Calculated properties

Task: estimate the r²SCAN shifted to the HSE06 gap result for Ag2NiTi2S6 [P-31m].
Answer: ordinary-ray index of refraction at a wavelength of 589 nm 3.59 and index of refraction for c-polarized light (589 nm) 4.55

Q: What does r²SCAN+rVV10 shifted to the HSE06 gap give for HfPu₂K₂Se₆ [C2/m]?
A: The n(589 nm, E ⊥ ab) is 2.23, the index of refraction at 589 nm along a principal axis tilted 32° from b is 2.68 and the refractive index at 589 nm in a direction 32° from the a axis is 2.76.

Q: What does r²SCAN+rVV10 shifted to the HSE06 gap give for CsInNpBr6 [P312]?
A: The ordinary-ray index of refraction at a wavelength of 589 nm is 1.02 and the index of refraction for c-polarized light (589 nm) is 1.86.

Q: What does r²SCAN+rVV10 shifted to the HSE06 gap give for C₈H₁₆Cl₂N₄O₂ [P2₁]?
A: The b-axis refractive index at 589 nm is 1.60, the index of refraction at 589 nm for light polarized 20° from the c-axis is 1.72 and the refractive index at 589 nm in a direction 17° from the a axis is 1.73.